According to r2SCAN, the (102) twin boundary in C54 TiSi2 (with a the shortest axis and c the longest) (remark: not checked against measurements; the work of separation may be too high; may not be converged) has a work of separation (W_sep) of 3.02 J/m2.
At the CCSD(T)//ωB97X-D3(BJ) level, C-atom loss on electron ionization of gaseous C2F (products: CF⁺ + C + 2 e⁻) (parent molecule: fluoroethynyl radical) (remark: not checked against measurements) shows a thermochemical threshold at 0 K of 14.17 eV.
At the r²SCAN+rVV10 level, a 6-atom platinum cluster supported on bare β-Si3N4(0001) (lowest-energy 3D or upright configuration) (remark: the surface is metastable, as it has a lower form) shows a minimum intra-cluster Pt-Pt bond length of 2.48 Å, a shortest distance to a surface N atom of 2.02 Å, a Q_Bader of the cluster of -1.14 e, a Hirshfeld net spin population N↑ − N↓ of the cluster of 1.6 μ_B and an energy to detach the cluster from the support with its shape held frozen (positive if bound) of 15.55 eV.
At the optB88-vdW//rev-vdW-DF2 level, HBr* + * → Br* + H* on W(110), with * a surface site (remark: not checked against measurements) shows a reaction energy with each species adsorbed separately of -2.44 eV.
At the RPBE//r²SCAN+rVV10 level, the ligand transfer O* + CCl4 → O-CCl3* + Cl*, which hands Cl to a top Si atom (originally bonded to 4 O) on amorphous SiO2 presenting 1.4 free OH per nm² (surface area of 1.45 nm² per cell) (remark: not checked against measurements; one patch of a glass that a learned potential made; the saddle may be that of another motion; the site is in a strained three-membered ring; the surface is metastable, as it has a lower form) shows an activation barrier relative to the adsorbed state of 2.39 eV, a transition-state energy vs. reactants at infinite separation of 2.74 eV, an Eb,rev of 3.14 eV and an overall activation energy, taken as the largest climb from any state to a later one of 2.74 eV.
At the r²SCAN+rVV10 level, the band of the antisymmetric C-H stretch of CH3 bonded to Si (2 modes per cell) at the reacting site before the step SiH2CH3* → SiH* + CH4(g) (at two bonded surface atoms (Si-SiH2CH3 and Si-H)) on otherwise H-saturated Si(110) surface (in-plane cell area of 1.3 nm²) (remark: not checked against measurements; this method's intensities are noisy on Si and Ge, and weak ones by twofold or more) shows an infrared intensity per cell for polarization perpendicular to the surface of 2.4 km/mol.
According to r²SCAN + a wind-force scattering model, the hop of a host Al atom into an adjacent Al vacancy in Al8Mo3 in C2/m (migration from Al Wyckoff position 4i (closest atom: Al, 2.65 Å) to Al position 4i (closest atom: Al, 2.68 Å), jump length 2.69 Å, vector (0.04, -0.5, -0.19) in lattice coordinates, β = 101° setting) (remark: this method missed its lab check; the scattering model may not suit this case; may be far off, as the crystal has few carriers; the calculated sign isn't robust; its sign is often wrong in transition metals) has a wind effective charge–resistivity product K for current along the hop direction (negative if the atom is pushed with the electrons) of -824 uOhm cm.
According to r²SCAN+rVV10, polar orthorhombic (Pca21) HfO2 with Ce on 12.5% of the cation sites (stress-free, one quasi-random Hf28Ce4O64 cell, uniform polarization reversal through the tetragonal structure) (remark: this method missed its lab check; real films switch at far lower fields) has an intrinsic coercive field from max. dE/dP along the path, forward switching of 14.8 MV/cm and an intrinsic coercive field from the maximum slope of the switching path, backward of 14.3 MV/cm.